## α-cristobalite SiO2(101) slab with 4.9 single Si–OH groups per square nanometer of surface, reaction O-GaMe2* + OH → O-GaMe(CH2)* + H2O (hydrogen abstraction by a radical; following O-H* + GaMe3 → O-GaMe2* + CH4; the grafted Ga is bonded to one O and one OH of the surface), cell area 1.63 nm²
transition-state theory on HSE06-D3(BJ)//r2SCAN+rVV10 results
remark: not checked against measurements; a lower path may exist; depends by tenths of an eV on whether the radical is hydrogen-bonded; depends on whether the radical takes a hydrogen bond; the saddle may be that of another motion
log10 surface reaction rate constant (s⁻¹, from the adsorbed state, 100 °C): 9.7
log10 surface reaction rate constant (s⁻¹, from the adsorbed state, 200 °C): 10.6
log10 surface reaction rate constant (s⁻¹, from the adsorbed state, 300 °C): 11.2
log10 surface reaction rate constant (s⁻¹, from the adsorbed state, 400 °C): 11.7

## otherwise hydrogen-covered silicon (001)-(2×1) surface with SB steps in the rebonded configuration, reaction SiH2CH3* + H* → SiH2* + CH4(g) (elimination from an adsorbed fragment; the group's CH3 leaves with the other site's H) at two neighbouring rebonded atoms at a step's foot (Si-SiH2CH3 and Si-H), 4.73 nm² supercell
transition-state theory on rev-vdW-DF2//r2SCAN+rVV10 results
remark: not checked against measurements
log10(k/s⁻¹) from the start of the reaction path at 400 °C: -7.5
log10(k/s⁻¹) from the start of the reaction path at 600 °C: -2.8
log10(k/s⁻¹) from the start of the reaction path at 800 °C: 0.2
log10(k/s⁻¹) from the start of the reaction path at 1000 °C: 2.2